DFT results

Q: What does PBEsol give for Cu₄CaP₂ (#136)?
A: The density of states within about 0.4 eV of the Fermi energy is 0.213 states/eV per atom.

Task: estimate the HSE06 result for AlIrO₄ (#109).
Answer: density of states within about 0.4 eV of the Fermi energy 0.159 states/eV per atom

Q: What does r2SCAN give for MoWC (#29)?
A: The density of states within about 0.4 eV of the Fermi energy is 0.505 states/eV per atom.

Q: What does LDA give for Re₃W₂S₆Se₄ (#8)?
A: The density of states within about 0.4 eV of the Fermi energy is 0.360 states/eV per atom.

Q: What does SCAN+rVV10 give for NTe (#63) (started as Cmcm)?
A: The density of states within about 0.4 eV of the Fermi energy is 0.216 states/eV per atom.

Q: What does PBEsol give for AlMoNb₂ (#225)?
A: The density of states within about 0.4 eV of the Fermi energy is 0.881 states/eV per atom.

Task: estimate the r2SCAN+D3(BJ) result for Hf₄S₂Se₅Te (#156).
Answer: density of states within about 0.4 eV of the Fermi energy 0.171 states/eV per atom

Q: What does HISS give for Sb₂AsTe (#12)?
A: The density of states within about 0.4 eV of the Fermi energy is 0.484 states/eV per atom.

Task: estimate the MS-PBEl result for SbTeSe4 (C2/c).
Answer: density of states within about 0.4 eV of the Fermi energy 0.358 states/eV per atom

Task: estimate the r2SCAN result for Ba2Ni3PtP8 (P-4m2).
Answer: density of states within about 0.4 eV of the Fermi energy 0.356 states/eV per atom

Task: estimate the HSE06 result for Pd₆FeHf (#123) (remark: not the ground state; doubtful: the average over energy may be far from the value at the Fermi level itself, and can even change the other way).
Answer: density of states within about 0.4 eV of the Fermi energy 0.249 states/eV per atom

Q: What does PBEsol give for HfAl2Ta6C6 (Immm)?
A: The density of states within about 0.4 eV of the Fermi energy is 0.393 states/eV per atom.